Simulation summary

RPBE at r2SCAN's lattice run on 4H-silicon carbide [P6_3mc], vacancy on the silicon sublattice paired with antisite carbon on the silicon sublattice, 4H, q = -1, Cs symmetry (remark: the ground state's spin is unsure) finished: shortest C–C bond length at the defect = 1.573 Å